| Crystal | Symmetry | System | Theory | Unrelaxed E_form [eV] |
|---|---|---|---|---|
| MgZnTeSe | R3m | neutral Zn vacancy, Zn-rich | r²SCAN+rVV10 | 3.23 |